First-principles data

According to r2SCAN, Fe3RhPtGa in Imm2, No. 44 has a rigidity modulus of 75 GPa and a tensile modulus of 199 GPa.
At the r2SCAN level, CuInHfSe3 in Cmcm, No. 63 shows a rigidity modulus of 23 GPa and a tensile modulus of 57 GPa.
According to r2SCAN, NaHf3N4 in R-3m, No. 166 has a rigidity modulus of 110 GPa and a tensile modulus of 270 GPa.
At the r²SCAN+rVV10 level, zirconium tungstate (ZrW2O8) in P21/m, No. 11 shows a rigidity modulus of 55 GPa and a tensile modulus of 136 GPa.
According to r²SCAN+rVV10, ordered Ta1.5Nb0.5S3 in P6322, No. 182 has a rigidity modulus of 79 GPa and a tensile modulus of 193 GPa.
According to r2SCAN, TiNb3C4 in Cmmm, No. 65 has a rigidity modulus of 213 GPa and a tensile modulus of 517 GPa.
According to r²SCAN+rVV10, SbTe2F6 in P-1, No. 2 has a rigidity modulus of 7 GPa and a tensile modulus of 18 GPa.
At the r2SCAN level, CuTe in P-3m1 shows a rigidity modulus of 12 GPa and a tensile modulus of 31 GPa.
According to r²SCAN+rVV10, CuBC4N4 in P-43m has a rigidity modulus of 6 GPa and a tensile modulus of 18 GPa.
According to r²SCAN+rVV10, Be7P3ON9 in Pmm2 has a rigidity modulus of 195 GPa and a tensile modulus of 458 GPa.
According to r²SCAN+U, NiTi11O24 in Cmmm, No. 65 has a rigidity modulus of 119 GPa and a tensile modulus of 304 GPa.
According to r2SCAN, CaCu3 in R-3m has a rigidity modulus of 33 GPa and a tensile modulus of 88 GPa.
At the r²SCAN+rVV10 level, ordered ThTe0.5Se1.5 in Pmn21, No. 31 shows a rigidity modulus of 35 GPa and a tensile modulus of 92 GPa.
At the r2SCAN level, TlLuZr2O6 in R-3 shows a rigidity modulus of 29 GPa and a tensile modulus of 76 GPa.
According to r2SCAN, SnGeO3 in R-3 has a rigidity modulus of 27 GPa and a tensile modulus of 64 GPa.
At the r2SCAN level, TiBe2C2 in P-3m1, No. 164 shows a rigidity modulus of 223 GPa and a tensile modulus of 507 GPa.
According to r2SCAN, Sc2W5B7 in Cmcm, No. 63 has a rigidity modulus of 209 GPa and a tensile modulus of 504 GPa.
According to r²SCAN+rVV10, AcCu3 in R-3m, No. 166 has a rigidity modulus of 27 GPa and a tensile modulus of 72 GPa.
At the r²SCAN+rVV10 level, ordered K0.5Na0.5BiSe2 in P2/m, No. 10 shows a rigidity modulus of 23 GPa and a tensile modulus of 58 GPa.
According to r2SCAN, aluminium arsenate (AlAsO4) in I41md, No. 109 has a rigidity modulus of 152 GPa and a tensile modulus of 375 GPa.
At the r2SCAN level, ordered Ga0.25Al0.75N in Pmn21, No. 31 shows a rigidity modulus of 128 GPa and a tensile modulus of 318 GPa.
According to r2SCAN, vanadium diarsenide (VAs2) in I4/mcm, No. 140 has a rigidity modulus of 72 GPa and a tensile modulus of 176 GPa.
At the r2SCAN level, Ca2MgPd13Si2 in P4mm shows a rigidity modulus of 46 GPa and a tensile modulus of 124 GPa.
According to r²SCAN+U+rVV10, Co9Ti3Si16B2O50 in Cm has a rigidity modulus of 35 GPa and a tensile modulus of 89 GPa.
At the r²SCAN+rVV10 level, LiAgAl2Se4 in I-4, No. 82 shows a rigidity modulus of 19 GPa and a tensile modulus of 50 GPa.
At the r2SCAN level, Pb2ZrO4 in P42/mbc shows a rigidity modulus of 15 GPa and a tensile modulus of 40 GPa.
According to r2SCAN, CaTaSiO4N in C2/c, No. 15 has a rigidity modulus of 66 GPa and a tensile modulus of 170 GPa.
According to r2SCAN, Hf2Zr6C7 in P4332, No. 212 has a rigidity modulus of 157 GPa and a tensile modulus of 375 GPa.
According to PBEsol, Mg5Pt6Tl in P4/mmm, No. 123 has a rigidity modulus of 49 GPa and a tensile modulus of 130 GPa.
According to r²SCAN+rVV10, Cs2RbMg2Cl7 in I4/mmm, No. 139 has a rigidity modulus of 10 GPa and a tensile modulus of 28 GPa.
According to r2SCAN, ZrWMn in Imma, No. 74 has a rigidity modulus of 79 GPa and a tensile modulus of 206 GPa.
According to r²SCAN+rVV10, Hg4Zn3BeSe8 in P1, No. 1 has a rigidity modulus of 21 GPa and a tensile modulus of 58 GPa.